DFT results

HSE06 on r²SCAN+rVV10 geometries run on antipolar orthorhombic (Pbca) HfO2 with Ce on 6.25% of the cation sites, clamped to the polar phase's (001) plane at +2% biaxial strain, in its own lowest orientation, one quasi-random Hf30Ce2O64 cell (remark: not checked against measurements) finished: highest occupied level relative to that of the polar Pca2_1 film, aligned at the anions = -0.11 eV, conduction-band-minimum shift from the polar Pca21 film's value, anion-aligned = 0.07 eV
HSE06 on r²SCAN+rVV10 geometries run on Si-doped monoclinic HfO2 (P21/c) with 6.25% of cation sites substituted, ε_xx = ε_yy = -2% referred to the polar phase's (111) plane, this phase's own lowest-energy orientation, one SQS realization, Hf30Si2O64 (remark: not checked against measurements; the monoclinic phase is strongly distorted) finished: highest occupied level relative to that of the polar Pca2_1 film, aligned at the anions = -0.05 eV, conduction-band-minimum shift from the polar Pca21 film's value, anion-aligned = -0.03 eV
HSE06 on r²SCAN+rVV10 geometries run on vacancy-compensated La-doped Pca2₁ Hf0.5Zr0.5O2, La on 6.25% of cation sites and vacancies on 1.56% of O sites, ε_xx = ε_yy = 0% referred to the polar phase's (001) plane, this phase's own lowest-energy orientation, one SQS realization, Hf15Zr15La2O63 (remark: not checked against measurements) finished: highest occupied level relative to that of the polar Pca2_1 film, aligned at the anions = 0.00 eV, conduction-band-minimum shift from the polar Pca21 film's value, anion-aligned = 0.00 eV
HSE06 on r²SCAN+rVV10 geometries run on orthorhombic antipolar ZrO2 (space group No. 61, Pbca) containing calcium on 3.12% of its cation sites and charge-balancing oxygen vacancies on 1.56% of its O sites, ε_xx = ε_yy = -1% referred to the polar phase's (001) plane, this phase's own lowest-energy orientation, one SQS realization, Zr31CaO63 (remark: not checked against measurements) finished: highest occupied level relative to that of the polar Pca2_1 film, aligned at the anions = -0.11 eV, conduction-band-minimum shift from the polar Pca21 film's value, anion-aligned = 0.05 eV
HSE06 on r²SCAN+rVV10 geometries run on orthorhombic antipolar HfO2 (space group No. 61, Pbca) containing calcium on 3.12% of its cation sites and charge-balancing oxygen vacancies on 1.56% of its O sites, ε_xx = ε_yy = -1% referred to the polar phase's (001) plane, this phase's own lowest-energy orientation, one SQS realization, Hf31CaO63 (remark: not checked against measurements) finished: highest occupied level relative to that of the polar Pca2_1 film, aligned at the anions = -0.10 eV, conduction-band-minimum shift from the polar Pca21 film's value, anion-aligned = 0.10 eV
HSE06 on r²SCAN+rVV10 geometries run on monoclinic (P21/c) Hf0.5Zr0.5O2 with Mg on 3.12% of the cation sites and compensating vacancies on 1.56% of the O sites, clamped to the polar phase's (111) plane at -2% biaxial strain, in its own lowest orientation, one quasi-random Zr16Hf15MgO63 cell (remark: not checked against measurements; the monoclinic phase is strongly distorted) finished: highest occupied level relative to that of the polar Pca2_1 film, aligned at the anions = -0.02 eV, conduction-band-minimum shift from the polar Pca21 film's value, anion-aligned = 0.21 eV
HSE06 on r²SCAN+rVV10 geometries run on barium-doped HfO2, monoclinic P21/c polymorph, 3.12% cation-site substitution, 1.56% of O sites vacant as compensation, ε_xx = ε_yy = +3% referred to the polar phase's (001) plane, this phase's own lowest-energy orientation, one SQS realization, Hf31BaO63 (remark: not checked against measurements) finished: highest occupied level relative to that of the polar Pca2_1 film, aligned at the anions = -0.03 eV, conduction-band-minimum shift from the polar Pca21 film's value, anion-aligned = 0.34 eV
HSE06 on r²SCAN+rVV10 geometries run on HfO2 in the tetragonal P42/nmc structure with Sr replacing 3.12% of the cations, charge-balanced by vacancies on 1.56% of the O sites, ε_xx = ε_yy = -3% referred to the polar phase's (001) plane, this phase's own lowest-energy orientation, one SQS realization, Hf31SrO63 (remark: not checked against measurements; the tetragonal cell is distorted, and is tetragonal only on average) finished: highest occupied level relative to that of the polar Pca2_1 film, aligned at the anions = -0.01 eV, conduction-band-minimum shift from the polar Pca21 film's value, anion-aligned = 0.42 eV
HSE06 on r²SCAN+rVV10 geometries run on polar orthorhombic (Pca21) ZrO2 with Ce on 6.25% of the cation sites, clamped to the polar phase's (111) plane at 0% biaxial strain, in its own lowest orientation, one quasi-random Zr30Ce2O64 cell (remark: not checked against measurements) finished: highest occupied level relative to that of the polar Pca2_1 film, aligned at the anions = 0.00 eV, conduction-band-minimum shift from the polar Pca21 film's value, anion-aligned = 0.00 eV
HSE06 on r²SCAN+rVV10 geometries run on Hf0.5Zr0.5O2 in the antipolar orthorhombic phase, space group Pbca (No. 61), ε_xx = ε_yy = +2% referred to the polar phase's (001) plane, this phase's own lowest-energy orientation, one SQS realization, Hf16Zr16O64 (remark: not checked against measurements) finished: highest occupied level relative to that of the polar Pca2_1 film, aligned at the anions = -0.13 eV, conduction-band-minimum shift from the polar Pca21 film's value, anion-aligned = -0.26 eV
HSE06 on r²SCAN+rVV10 geometries run on antipolar orthorhombic (Pbca) HfO2, clamped to the polar phase's (111) plane at +1% biaxial strain, in its own lowest orientation (remark: not checked against measurements) finished: highest occupied level relative to that of the polar Pca2_1 film, aligned at the anions = -0.10 eV, conduction-band-minimum shift from the polar Pca21 film's value, anion-aligned = -0.23 eV
HSE06 on r²SCAN+rVV10 geometries run on tetragonal (P42/nmc) HfO2 with uncompensated vacancies on 1.56% of the O sites, clamped to the polar phase's (111) plane at +2% biaxial strain, in its own lowest orientation, Hf32O63 cell (remark: not checked against measurements; the tetragonal cell is distorted, and is tetragonal only on average) finished: highest occupied level relative to that of the polar Pca2_1 film, aligned at the anions = -0.06 eV, conduction-band-minimum shift from the polar Pca21 film's value, anion-aligned = -0.12 eV
HSE06 on r²SCAN+rVV10 geometries run on vacancy-compensated Sr-doped Pca2₁ ZrO2, Sr on 3.12% of cation sites and vacancies on 1.56% of O sites, ε_xx = ε_yy = -2% referred to the polar phase's (001) plane, this phase's own lowest-energy orientation, one SQS realization, Zr31SrO63 (remark: not checked against measurements) finished: highest occupied level relative to that of the polar Pca2_1 film, aligned at the anions = -0.04 eV, conduction-band-minimum shift from the polar Pca21 film's value, anion-aligned = -0.07 eV
HSE06 on r²SCAN+rVV10 geometries run on ZrO2 in the tetragonal P42/nmc structure with Ba replacing 3.12% of the cations, charge-balanced by vacancies on 1.56% of the O sites, ε_xx = ε_yy = -1% referred to the polar phase's (001) plane, this phase's own lowest-energy orientation, one SQS realization, Zr31BaO63 (remark: not checked against measurements) finished: highest occupied level relative to that of the polar Pca2_1 film, aligned at the anions = -0.05 eV, conduction-band-minimum shift from the polar Pca21 film's value, anion-aligned = 0.18 eV
HSE06 on r²SCAN+rVV10 geometries run on Hf0.5Zr0.5O2 in the tetragonal P42/nmc structure with Sc replacing 6.25% of the cations, charge-balanced by vacancies on 1.56% of the O sites, ε_xx = ε_yy = -3% referred to the polar phase's (001) plane, this phase's own lowest-energy orientation, one SQS realization, Hf15Zr15Sc2O63 (remark: not checked against measurements) finished: highest occupied level relative to that of the polar Pca2_1 film, aligned at the anions = -0.08 eV, conduction-band-minimum shift from the polar Pca21 film's value, anion-aligned = 0.43 eV
HSE06 on r²SCAN+rVV10 geometries run on antipolar orthorhombic (Pbca) ZrO2 with Sc on 6.25% of the cation sites and compensating vacancies on 1.56% of the O sites, clamped to the polar phase's (111) plane at 0% biaxial strain, in its own lowest orientation, one quasi-random Zr30Sc2O63 cell (remark: not checked against measurements) finished: highest occupied level relative to that of the polar Pca2_1 film, aligned at the anions = -0.11 eV, conduction-band-minimum shift from the polar Pca21 film's value, anion-aligned = -0.04 eV
HSE06 on r²SCAN+rVV10 geometries run on polar o-Hf0.5Zr0.5O2 with 6.25% of the cations replaced by Ti, ε_xx = ε_yy = +3% referred to the polar phase's (111) plane, this phase's own lowest-energy orientation, one SQS realization, Hf15Zr15Ti2O64 (remark: not checked against measurements) finished: highest occupied level relative to that of the polar Pca2_1 film, aligned at the anions = 0.00 eV, conduction-band-minimum shift from the polar Pca21 film's value, anion-aligned = 0.00 eV
HSE06 on r²SCAN+rVV10 geometries run on polar o-ZrO2 with 6.25% of the cations replaced by Ti, ε_xx = ε_yy = +1% referred to the polar phase's (111) plane, this phase's own lowest-energy orientation, one SQS realization, Zr30Ti2O64 (remark: not checked against measurements) finished: highest occupied level relative to that of the polar Pca2_1 film, aligned at the anions = 0.00 eV, conduction-band-minimum shift from the polar Pca21 film's value, anion-aligned = 0.00 eV
HSE06 on r²SCAN+rVV10 geometries run on tetragonal (P42/nmc) ZrO2, clamped to the polar phase's (001) plane at -3% biaxial strain, in its own lowest orientation (remark: not checked against measurements) finished: highest occupied level relative to that of the polar Pca2_1 film, aligned at the anions = -0.13 eV, conduction-band-minimum shift from the polar Pca21 film's value, anion-aligned = 0.16 eV
HSE06 on r²SCAN+rVV10 geometries run on Ge-doped monoclinic ZrO2 (P21/c) with 6.25% of cation sites substituted, ε_xx = ε_yy = +2% referred to the polar phase's (001) plane, this phase's own lowest-energy orientation, one SQS realization, Zr30Ge2O64 (remark: not checked against measurements) finished: highest occupied level relative to that of the polar Pca2_1 film, aligned at the anions = 0.03 eV, conduction-band-minimum shift from the polar Pca21 film's value, anion-aligned = -0.25 eV
HSE06 on r²SCAN+rVV10 geometries run on orthorhombic antipolar Hf0.5Zr0.5O2 (space group No. 61, Pbca) containing yttrium on 6.25% of its cation sites and charge-balancing oxygen vacancies on 1.56% of its O sites, ε_xx = ε_yy = -2% referred to the polar phase's (111) plane, this phase's own lowest-energy orientation, one SQS realization, Hf15Zr15Y2O63 (remark: not checked against measurements) finished: highest occupied level relative to that of the polar Pca2_1 film, aligned at the anions = -0.10 eV, conduction-band-minimum shift from the polar Pca21 film's value, anion-aligned = -0.04 eV
HSE06 on r²SCAN+rVV10 geometries run on orthorhombic antipolar Hf0.5Zr0.5O2 (space group No. 61, Pbca) containing aluminum on 6.25% of its cation sites and charge-balancing oxygen vacancies on 1.56% of its O sites, ε_xx = ε_yy = -2% referred to the polar phase's (001) plane, this phase's own lowest-energy orientation, one SQS realization, Hf15Zr15Al2O63 (remark: not checked against measurements) finished: highest occupied level relative to that of the polar Pca2_1 film, aligned at the anions = -0.07 eV, conduction-band-minimum shift from the polar Pca21 film's value, anion-aligned = -0.02 eV
HSE06 on r²SCAN+rVV10 geometries run on polar orthorhombic (Pca21) Hf0.5Zr0.5O2 with Ge on 6.25% of the cation sites, clamped to the polar phase's (001) plane at +2% biaxial strain, in its own lowest orientation, one quasi-random Hf15Zr15Ge2O64 cell (remark: not checked against measurements) finished: highest occupied level relative to that of the polar Pca2_1 film, aligned at the anions = -0.02 eV, conduction-band-minimum shift from the polar Pca21 film's value, anion-aligned = -0.03 eV
HSE06 on r²SCAN+rVV10 geometries run on orthorhombic antipolar HfO2 (space group No. 61, Pbca) containing magnesium on 3.12% of its cation sites and charge-balancing oxygen vacancies on 1.56% of its O sites, ε_xx = ε_yy = -1% referred to the polar phase's (111) plane, this phase's own lowest-energy orientation, one SQS realization, Hf31MgO63 (remark: not checked against measurements) finished: highest occupied level relative to that of the polar Pca2_1 film, aligned at the anions = -0.09 eV, conduction-band-minimum shift from the polar Pca21 film's value, anion-aligned = 0.02 eV
HSE06 on r²SCAN+rVV10 geometries run on vacancy-compensated Gd-doped Pca2₁ ZrO2, Gd on 6.25% of cation sites and vacancies on 1.56% of O sites, ε_xx = ε_yy = +2% referred to the polar phase's (001) plane, this phase's own lowest-energy orientation, one SQS realization, Zr30Gd2O63 (remark: not checked against measurements; 4f levels left out) finished: highest occupied level relative to that of the polar Pca2_1 film, aligned at the anions = -0.02 eV, conduction-band-minimum shift from the polar Pca21 film's value, anion-aligned = 0.02 eV
HSE06 on r²SCAN+rVV10 geometries run on Hf0.5Zr0.5O2 in the tetragonal P42/nmc structure with Ca replacing 3.12% of the cations, charge-balanced by vacancies on 1.56% of the O sites, ε_xx = ε_yy = -2% referred to the polar phase's (111) plane, this phase's own lowest-energy orientation, one SQS realization, Zr16Hf15CaO63 (remark: not checked against measurements; the tetragonal cell is distorted, and is tetragonal only on average) finished: highest occupied level relative to that of the polar Pca2_1 film, aligned at the anions = -0.01 eV, conduction-band-minimum shift from the polar Pca21 film's value, anion-aligned = 0.35 eV
HSE06 on r²SCAN+rVV10 geometries run on P42/nmc tetragonal Hf0.5Zr0.5O2 containing 6.25% cerium on the metal sites, ε_xx = ε_yy = -1% referred to the polar phase's (001) plane, this phase's own lowest-energy orientation, one SQS realization, Hf15Zr15Ce2O64 (remark: not checked against measurements) finished: highest occupied level relative to that of the polar Pca2_1 film, aligned at the anions = -0.20 eV, conduction-band-minimum shift from the polar Pca21 film's value, anion-aligned = 0.05 eV
HSE06 on r²SCAN+rVV10 geometries run on ZrO2 in the tetragonal P42/nmc structure with Al replacing 6.25% of the cations, charge-balanced by vacancies on 1.56% of the O sites, ε_xx = ε_yy = -3% referred to the polar phase's (001) plane, this phase's own lowest-energy orientation, one SQS realization, Zr30Al2O63 (remark: not checked against measurements) finished: highest occupied level relative to that of the polar Pca2_1 film, aligned at the anions = -0.23 eV, conduction-band-minimum shift from the polar Pca21 film's value, anion-aligned = -0.09 eV